HSE06 gives Tl2SnO3 (Pnma) a calculated smallest direct gap of 1.99 eV and a calculated fundamental gap including spin–orbit effects of 1.91 eV.
HSE06 predicts that LiSn$_2$P$_3$O$_{10}$ (P2$_1$/c) has a calculated smallest direct gap of 5.16 eV, a calculated fundamental gap including spin–orbit effects of 5.13 eV, a calculated density of 3.21 g/cm3 and an energy above the lowest-energy combination of other phases of 18 meV atom⁻¹.
HSE06 predicts that LaYO$_2$(O$_2$) (P2$_1$/m) has a calculated smallest direct gap of 5.08 eV and a calculated fundamental gap including spin–orbit effects of 4.57 eV.
HSE06 gives Mg$_2$CdSeS$_2$ (Cmc2$_1$) a calculated smallest direct gap of 3.39 eV.